Computed values

At the LAK on r2SCAN geometries level, a Zn atom (bonded to 4 O; 2.83 Å from the defect) at an O vacancy (charge 0; the missing O was bonded to 1 Ga and 2 Zn; nearest metals Ga at 1.6 Å, Zn at 1.7 Å, Zn at 2.4 Å, Zn at 2.8 Å and Zn at 2.8 Å) in amorphous Ga-Zn oxide (Ga:Zn = 1:5) (remark: such values missed their lab check; a learned potential made the glass) shows a nuclear quadrupole coupling constant C_Q of ⁶⁷Zn of 17.3 MHz. According to r2SCAN on r2SCAN+rVV10 geometries, Sc dopant on the Al sublattice at the (11-20)-plane 180° domain wall in wurtzite AlN (the armchair inversion boundary, charge 0, one defect per 107 Å² of wall) (remark: not checked against measurements) has a binding energy between defect and domain wall, E_b > 0 for attraction of 0.038 eV and a magnitude of the defect energy difference between the two domains of 0.000 eV. At the PBE0-D3(BJ) level, gaseous V(OtBu)4 shows a total dipole moment of 0.00 D, a HOMO eigenvalue of -5.89 eV, a computed ε_LUMO − ε_HOMO of 4.42 eV, a zero point energy of 1322.0 kJ mol⁻¹, an entropy at 298 K and standard pressure of 756 J/(mol K) and a harmonic wavenumber of the most intense infrared absorption of 987 1/cm. According to ωB97M-V//ωB97X-D3(BJ), NbI4 → NbI3 + I (gas phase) (remark: not checked against measurements) has a bond dissociation energy at 0 K of 2.59 eV. According to HSE06 ΔSCF on r2SCAN geometries, Sn on In's site next to Zn on Ga's site in InGaZnO4 (space group P2/m) (Ga and Zn ordered in rows, charge 0, on the In site with 6 O at 2.17 to 2.23 Å, atom: Sn with 6 O at 2.08 to 2.13 Å, part of the defect) (remark: such values missed their lab check, which had only other elements) has a Sn 3d core-level binding energy shift relative to substitutional Sn on the Ga site in charge state +1 of -0.62 eV. According to r2SCAN+rVV10 with PBEsol's Born charges and ε∞, the 8-formula-unit anatase TiO2 cell containing 2 In_Ti and 2 Cl_O (lowest arrangement found, stress-free, space group Cm, the ideal anatase cell's axes a ≤ b, single domain at 0 K and fixed strain) (remark: this method missed its lab check; the anatase cell is probably only metastable) has a static relative permittivity ε_r (lowest principal value) of 12.0, a middle eigenvalue of ε_static of 17.9 and a max. principal static k-value of 19.9. According to r2SCAN+rVV10, Mg-doped polar orthorhombic ZrO2 (Pca2₁) with Mg on 3.12% of cation sites and charge-compensating vacancies on 1.56% of O sites ((001) film at 0% biaxial strain, one quasi-random Zr31MgO63 cell, uniform polarization reversal with oxygen crossing the cation planes, through Pbcm) (remark: this method missed its lab check; real films switch at far lower fields) has a homogeneous-switching coercive field from the path's steepest slope, forward of 13.8 MV/cm and an intrinsic switching field from the maximum slope of the energy path, backward of 13.8 MV/cm. According to DFT-r2SCAN, a nearest-neighbor Fe_i–H_i pair in diamond cubic Si (charge +1, Cs symmetry, atom: the defect's H, with 2 Si as neighbours) has an ω_E (stiffest axis, all other atoms clamped) of 1384 1/cm, an Einstein wavenumber along the intermediate principal axis (all other atoms fixed) of 1240 1/cm and a lowest principal Einstein frequency of the atom with the rest of the lattice held fixed of 434 1/cm. At the PBE0-D3(BJ)/SMD//B3LYP-D4 level, the aqueous cleavage of the Si-O bond of Si(OSiH3)(OH)2-OSiH3 (a cluster model of SiO2) by NH2OH (by its O) (3 further explicit waters, etchant at 1 mol/L, associative path) (remark: this method missed its lab check; the change with temperature is unreliable) shows a log10 of the reaction rate per bond in 1/s from the Eyring equation at 80 °C with 1 M etchant of -1.9. According to DFT-r2SCAN, C14 Laves phase BaNa2 (space group P63/mmc, #194) (r2SCAN structure) (remark: a lower, magnetic state may exist) has a ρ₀λ product along a (constant mean free path approximation) of 33.3 ×10⁻¹⁶ Ω m², a ρ₀λ product along c (constant mean free path approximation) of 55.5 ×10⁻¹⁶ Ω m² and a ρλ product (constant mean free path, from the direction-averaged conductivity) of 38.4 ×10⁻¹⁶ Ω m². According to RPBE ΔSCF on r2SCAN+rVV10 geometries, a surface Ni atom (bonded to 4 Si, and to Ga of the adsorbate; 0.1 Å below the adsorbate-free surface's top heavy atom) beside reacted GaMe3 (split into CH3Ga (on Ni and Si) and 2 × CH3 (on Si)) on bare Pnma-NiSi(010) (shortest cell edge along b) (coverage 0.89 per nm²) (remark: its lab check passed, but had no case like this; the thin slab distorts; the surface is metastable, as it has a lower form; other products may be lower) has a Ni 2p3/2 BE shift from the substrate signal of -0.54 eV. At the scalar-relativistic MP2 level, an isolated neutral C–Ir atom pair (lowest electronic state found, relative to the separate atoms) (remark: not checked against measurements) shows an energy relative to the separated atoms at R = 0.5 Å of 703.8 eV, an energy relative to the separated atoms at R = 0.6 Å of 391.0 eV and an energy relative to the separated atoms at R = 0.7 Å of 219.3 eV. According to r2SCAN+rVV10, an α-In2Se3-structured Ga2Se3 single layer (at -4% biaxial strain, relaxed from a polar start, fourfold metal below and sixfold above) (remark: not checked against measurements) has an E_VBM − E_vac(top) at 0.23 of the way from Γ to M of -5.979 eV and an E_CBM(M) − E_vac (top side) of -4.744 eV. At the r2SCAN molecular dynamics level, the recoil ejection of Cl from the surface of hydroxylated monoclinic HfO2(-111), with 2.3 terminal OH and 2.3 bridging OH per nm², then modified (OH replaced by Cl: 3.1 per nm²) (kick along the outward normal to the Cl atom, which has 2 Cl-Hf bonds to the surface and lies 0.28 Å below the highest atom, 1.31 nm² cell at 0 K, one trajectory after a recoil of 6.889 eV) (remark: the fragment may still share charge with the slab where its flight was stopped) shows a Cl restoring force (t = 8.75 fs) of 2.16 eV/Å, a Cl restoring force (t = 17.75 fs) of 2.25 eV/Å, a Cl restoring force (t = 28.25 fs) of 1.79 eV/Å, a Cl restoring force (t = 38.75 fs) of 1.37 eV/Å, a Cl restoring force (t = 52.25 fs) of 0.99 eV/Å and a Cl restoring force (t = 65.75 fs) of 0.71 eV/Å. At the rev-vdW-DF2 level, RuH2(PF3)2 adsorbate on Ru/Si-terminated RuSi(110) in the CsCl structure shows a net adsorbate charge (Bader partitioning of the electron density) of -0.56 e, a ΔΦ upon adsorption (1 adsorbate per 0.97 nm²) of 0.54 eV and a highest harmonic vibrational frequency of the adsorbate of 1516 1/cm. According to ωB97X-D3(BJ), the gas-phase abstraction Ir(EtCp)(chd) + H → Ir(cyclo[C(CH2CH2)CHCHCHCH])(chd) + H2 (chd: 1,3-cyclohexadiene) has an activation entropy ΔS‡ at 298 K and 1 bar for the doublet pathway from isolated reactants of -95.6 J/(mol K) and a ZPVE term in the enthalpy barrier for the doublet channel with respect to infinitely separated reactants of -6.7 kJ mol⁻¹. At the DFT-r2SCAN level, Si3Ge (P-4m2) with P on 3.12% of the Ge sites (3.8×10²⁰ cm⁻³) (ordered alloy, periodic array of neutral dopants, at the undoped r2SCAN lattice, no spin-orbit coupling) (remark: not checked against measurements) shows a number of conduction electrons per impurity atom of 1. At the PBEsol on r2SCAN+rVV10 geometries level, a free-standing (100) film of 6 cation layers cut from antipolar orthorhombic (Pbca) ZrO2 (indexed on a 10.1 × 5.3 × 5.1 Å cell, with 1 H2O taken up on each face per 27 Å² cell) (remark: the same calculation in r2SCAN+rVV10 missed its lab check) shows a surface energy (mean of both faces, relative to the crystal and free H2O at 0 K) of 0.69 J/m^2 and a reaction energy per H2O taken up by the bare film (negative if exothermic) of -1.725 eV. At the ωB97X-D3(BJ) level, gaseous FeF2(CO)3⁻ (doublet, anion of: tricarbonyldifluoroiron) (remark: a ground state's spin is unsure) shows a widest C–Fe–F angle of 163 deg and a F–Fe–F valence angle of 89 deg. According to DD-PBE0 on r2SCAN geometries, an extra La atom in amorphous InGaZnO4 (Fermi level at mid-gap) (remark: not checked against measurements; a learned potential made the glass) has an energetically favoured charge state of 3 e. At the rev-vdW-DF2 on r2SCAN+rVV10 geometries level, the reaction Si-CH3 + HF → Si-F + CH4 of one molecule with one Si-CH3 bond in organosilicate glass (SiCOH) with one methyl group to each Si (modelled as Si22C22O33H66) (at the bond with the lowest transition state found) (remark: barely checked against measurements; the glass is a bond-switching model; probably about 0.2 eV too low, to judge by coupled cluster on molecules) shows an activation barrier ΔE‡ referenced to the molecule's most stable precursor state at the bond of 1.72 eV. At the PBEsol on HSE06 geometries level, a nearest-neighbor P_Si–V_Si pair in 4H-CSi (4H polytype, charge -1, spin 1, on the hexagonal site of Si and the quasi-cubic site of Si, about Cs symmetry, nucleus: C with 4 Si at 1.88 to 1.91 Å, 2.95 Å from the atom with the most spin, mean of 2 alike) shows a ¹³C Fermi contact term a of 5.73 MHz, a ¹³C anisotropic hyperfine parameter b (A∥ = a + 2b) of 2.92 MHz and a net spin within the atom's Voronoi cell of 0.051 electrons. According to RPBE, Cu migration by the vacancy mechanism in Au (space group Fm-3m) (path: the lowest for long-range travel, on Au's site, paired with a vacancy of Au) (remark: a rival form or path lies close; the same calculation in PBEsol missed its lab check) has a ΔV_m (> 0 if the migration barrier rises under compression) of 3.3 Å³, a rate of change of the diffusion barrier with equibiaxial tensile strain in the (111) plane, lowest value over orientations of -21 meV/%, a rate of change of the diffusion barrier with equibiaxial tensile strain in the (111) plane, highest value over orientations of -7 meV/%, a smallest signed change in migration barrier per unit tensile strain over all orientations, uniaxial stress along [100] of -31 meV/% and a max. dE_m/dε over orientations (uniaxial stress ∥ [100], tensile ε > 0) of 13 meV/%. According to B3LYP-D4/C-PCM, the third intermediate in the aqueous cleavage of the Si-O bond of Si-OH at a corner of the cage Si4O6, whose other corners bear H (a cluster model of SiO2) by F⁻ (3 further explicit waters, etchant at 1 mol/L, associative path; at this point: adduct) has an internuclear distance of the scissile Si–O bond to the leaving group of 1.996 Å, a Si–F bond distance (new bond) of 1.706 Å and an angle subtended at the central atom by the added group and the leaving group of 85 deg. At the r2SCAN-D4//PBE0-D3(BJ) level, the gas-phase reaction SiHF3 → SiF2 + HF (remark: not checked against measurements) shows a ΔH_298K of reaction of 307.6 kJ mol⁻¹. According to transition-state theory on r2SCAN-D4//PBE0-D3(BJ), the gas-phase reaction SiMe3(iBu) → SiHMe3 + Me2C=CH2 (remark: not checked against measurements) has a log10 of the high-pressure-limit unimolecular rate constant k∞ in s⁻¹ at 200 °C of -22.6, a log10 of the high-pressure-limit unimolecular rate constant k∞ in s⁻¹ at 300 °C of -16.4 and a log10 of the high-pressure-limit unimolecular rate constant k∞ in s⁻¹ at 400 °C of -12.0. According to ωB97M-V/SMD//B3LYP-D4 with 12 explicit outer waters, [SrF(OH)(H2O)6] in aqueous solution (dodecahedral, singlet) has a total charge on the outer waters from IAO population analysis of -0.08 e. According to rev-vdW-DF2 on r2SCAN+rVV10 geometries, one Li atom on free-standing monolayer 1H-MoS2 with three empty S columns about one ring (remark: not checked against measurements) has an energy barrier for passing through the monolayer from the landing site of 2.61 eV. At the PBEsol ΔSCF on r2SCAN+rVV10 geometries level, an F atom (bonded to Ti, and to Rh of the surface; one of 3 alike) of intact adsorbed TiF4 on pristine Rh(111) (coverage 1.01 per nm²) (remark: not checked against measurements) shows a ΔBE(F 1s) vs. F bonded to Ti in TiF4(g) (adsorbate-free surface work function Φ added) of -4.04 eV. According to B2GP-PLYP-D3(BJ)//ωB97X-D3(BJ), the gas-phase dissociative electron attachment e⁻ + MoSCl4 → MoCl4⁻ + S (remark: not checked against measurements) has a minimum energy thermochemically required for the reaction at 0 K of 0.73 eV. At the DD-RSH-CAM level, a Te_Ge center in diamond-cubic Ge (remark: this method missed its lab check) shows a maximum stable charge state of 2 e and a lowest stable charge state of 0.00 e. According to PBE0-D3(BJ)/SMD//B3LYP-D4 with no outer waters, the aqueous conversion of [Fe(C3H6NO3)(H2O)4]²⁺ (octahedral, sextet, ligand bound by 1 alcohol O and 1 carboxyl O, protonated at amine N) to [Fe(C3H7NO3)(OH)(H2O)4]²⁺ (octahedral, sextet, ligand bound by 1 carboxyl O, protonated at alcohol O and amine N) (balanced by liquid water; ligand, in any protonation state: L-serinate) (remark: not checked against measurements) has a standard-state Gibbs free energy change (25 °C) of 11.9 kJ mol⁻¹.